Y on Se's site in free-standing monolayer 2H-MoSe2 was studied in r²SCAN+rVV10 (remark: a lower bound, as the guest's own compounds aren't counted; not checked against measurements), where its formation energy E_f of the neutral defect in the Mo-rich limit, relative to hcp Y equals 0.29 eV and its formation energy E_f of the neutral defect in the Se-rich limit, relative to hcp Y equals 1.31 eV.
Within r²SCAN+rVV10, Hf substitutional at the W site of freestanding single-layer 2H-WS2 (remark: a lower bound, as the guest's own compounds aren't counted; not checked against measurements) is found to have a formation energy E_f of the neutral defect in the W-rich limit, relative to hcp Hf of -0.60 eV and a formation energy E_f of the neutral defect in the S-rich limit, relative to hcp Hf of -3.15 eV.